Computed values

Calculations on missing oxygen atom in an amorphous InGaZnO4 network quenched at 3 K/ps (168-atom model no. 8, E_F = E_CBM, chemical potential from ½O2) with HSE06 (relaxed in HSE06) (remark: a learned potential made the glass; not checked against measurements) yield a site-minimum formation energy, charge 0 of 2.59 eV.